gaseous Fe(CO)4(N2)⁺, cation of: tetracarbonyl(dinitrogen)iron by ωB97M-V//ωB97X-D3(BJ) => ground-state spin multiplicity 2